Computed values

| Crystal | Symmetry | Case | Method | Remark | Result |
|---|---|---|---|---|---|
| γ′-TiCo$_3$ | - | Hf on the Ti site (Hf$_{Ti}$), sublattice concentration 1/8 | DFT (PBEsol) | doubtful: the cells may be in different spin or electronic states, so their differences needn't come from the stated change | density of electronic states g(E) within roughly 0.4 eV on either side of the Fermi level 1.258 states/eV per atom; spin polarisation in the vicinity of the Fermi level -42.06 %; cell spin magnetic moment 19.13 Bohr magnetons; maximum local spin moment 0.979 Bohr magnetons |
| Rb$_2$H$_2$SeO$_2$Cl$_4$ | Cmc2$_1$ | N on the O site (N$_{O}$) (3-fold site), sublattice concentration 1/8 | DFT (r2SCAN) | doubtful: the cell's symmetry or starting geometry may have kept it from a lower structure | energy of substitution 4.86 eV |